Calculated properties

An aluminum-vacancy complex (V_C–Al_C) in cubic diamond (C) (charge -1, spin 1, about D3d symmetry, nucleus: C with 4 C at 1.53 to 1.55 Å, 2.45 Å from the atom with the most spin, mean of 12 alike) was studied in r2SCAN on HSE06 geometries (remark: in a test radical the isotropic part was over 25% off the all-electron value), where its A_iso(¹³C) equals 5.58 MHz and its b(¹³C) (where A∥ = a + 2b) equals 1.36 MHz.

Within r2SCAN+rVV10//rev-vdW-DF2, loss of one H atom from adsorbed CH₃CNCH₃ to the surface, forming CH₃NCCH₂* and H*, on Al-terminated Ni₂Al₃(10-11) (remark: not checked against measurements) is found to have a ΔE_rxn (species adsorbed separately) of -0.12 eV.

An O atom (bonded to 2 In and 2 Zn; 2.94 Å from the defect) at an O vacancy (charge 0; the missing O was bonded to 2 In and 2 Zn; nearest metals Zn at 1.5 Å, Zn at 1.6 Å, In at 2.3 Å, In at 2.6 Å and Zn at 2.9 Å) in amorphous In-Zn oxide (In:Zn = 1:2) was studied in r²SCAN (remark: not checked against measurements; a learned potential made the glass; with the core hole its sign may differ), where its initial-state chemical shift of the O 1s binding energy from its mean in the defect-free film equals 0.23 eV and its initial-state contribution to the O 1s binding energy shift, referenced to the same atom with no defect present equals -0.12 eV.

gaseous LaCl2(OEt) (name: dichloro(ethoxo)lanthanum) was studied in G0W0@ωB97X-D3(BJ)//ωB97X-D3(BJ) (remark: not checked against measurements), where its BE of occupied level 1 (levels counted from the highest, degeneracies grouped) equals 10.4 eV, its BE of occupied level 2 (levels counted from the highest, degeneracies grouped) equals 11.0 eV, its BE of occupied level 3 (levels counted from the highest, degeneracies grouped) equals 11.1 eV, its BE of occupied level 4 (levels counted from the highest, degeneracies grouped) equals 11.2 eV, its BE of occupied level 5 (levels counted from the highest, degeneracies grouped) equals 11.6 eV and its BE of occupied level 6 (levels counted from the highest, degeneracies grouped) equals 11.8 eV.

Within HSE06 ΔSCF on r2SCAN geometries, the nearest metal to an H on metal at an O vacancy holding two H (charge +2) in In-Ga-Zn oxide (amorphous, 1:3:2 metal atomic ratio) (remark: not checked against measurements; a learned potential made the glass; some sites include a lasting rearrangement of the glass) is found to have a Ga 2p ΔBE spread (1σ over the 7 selected sites that are Ga) of 0.44 eV.

Interstitial H (charge -1; 2.6 Å into the Si from the interface; nearest its centre are H at 0.0 Å, Si at 1.7 Å and Si at 2.4 Å) in a stack of SiO2 on Si(110) was studied in PBEsol on HSE06 geometries (remark: atoms' shifts narrowly missed their lab check; one small model of the interface), where its defect-induced Si 2p core-level binding-energy shift without final-state effects, for an individual atom 4.2 Å from the defect centre equals -0.34 eV, its defect-induced Si 2p core-level binding-energy shift without final-state effects, for an individual atom 4.3 Å from the defect centre equals -0.35 eV and its defect-induced Si 2p core-level binding-energy shift without final-state effects, for an individual atom 4.4 Å from the defect centre equals -0.29 eV.

Within r²SCAN, As on Ga's site near the interface of Al2O3 on cation-terminated In0.5Ga0.5As(001) (0.6 Å into the In0.5Ga0.5As from interface 1, the upper cation-terminated (001) face of In0.5Ga0.5As against Al2O3) (remark: one site in one model; the same calculation in HSE06 missed its lab check) is found to have a thermodynamic charge transition level ε(+2/0) referenced to the In₀.₅Ga₀.₅As valence band maximum of 0.10 eV.

A top Cr atom (originally bonded to 5 O) carrying 3 HCOO (the surface has 3 H on its O atoms) on bare Cr2O3(01-12) (1.32 nm² cell) was studied in r2SCAN+rVV10 (remark: a state may be metastable), where its Bader net atomic charge (NAC) of Cr equals 1.87 e, its Σq_Bader over the ligands equals -2.13 e, its Δz(Cr), outward positive equals 1.17 angstrom, its shortest bond distance from the Cr atom to the surface equals 1.88 angstrom and its number of remaining Cr–surface bonds equals 3.

A freestanding 1.3 nm thick membrane with (0001) surface orientation, made of TaN (P-6m2, No. 187) (9 atomic layers, both faces Ta-terminated, with 6.7 F atoms/nm² adsorbed in an ordered layer on the top face, 300 K, current along [11-20]) was studied in RPBE on rescaled r2SCAN geometries (remark: not checked against measurements; a slightly lower magnetic state may exist), where its ballistic conductance per unit width for a Fermi level shift of -0.2 eV equals 6.84 G₀/nm, its ballistic conductance per unit width for a Fermi level shift of -0.1 eV equals 6.01 G₀/nm, its ballistic conductance per unit width for a Fermi level shift of +0.1 eV equals 4.46 G₀/nm and its ballistic conductance per unit width for a Fermi level shift of +0.2 eV equals 3.56 G₀/nm.

Scandium substituting for titanium in anatase TiO₂ (I4₁/amd, No. 141) (charge 0, spin 1/2, about C2v symmetry, nucleus: Sc with 6 O at 2.03 to 2.24 Å, part of the defect, 2.24 Å from the atom with the most spin) was studied in HSE (remark: a lower, rearranged state exists), where its atomic spin population (Voronoi partitioning) equals -0.004 electrons, its PAW-sphere s spin population of the atom equals -0.001 electrons, its spin-up minus spin-down p occupation in the atom's PAW sphere equals -0.002 electrons and its atomic d spin population ρ_d (PAW sphere) equals -0.004 electrons.

Si₃H₈(ad) → SiH₃SiHSiH₃(ad) + H(ad) on Ni/Si-terminated NiSi(111) precovered with PF₃ at 2.6 × 10¹⁴ cm⁻² (1.16 nm² cell) was studied in rev-vdW-DF2, where its breaking Si-H bond distance at the TS equals 2.00 angstrom, its magnitude of the imaginary vibrational wavenumber at the saddle point, slab kept rigid equals 481 cm^-1, its net adsorbate charge at the transition state from Bader analysis equals -0.04 e and its zero-point energy correction to the forward activation energy equals -0.07 eV.

C on O's site with added H near the interface of amorphous HfO2 on amorphous InGa3Zn2O8 (1.9 Å into the amorphous InGa3Zn2O8 from interface 1) was studied in r²SCAN (remark: one site in one model; a metastable level in HSE06; the glass itself may hold the carrier; the passivant doesn't stay bonded at the defect; includes a wider rearrangement of the stack; the same calculation in HSE06 missed its lab check), where its +2/+1 CTL referenced to the VBM of amorphous InGa₃Zn₂O₈ equals 1.12 eV.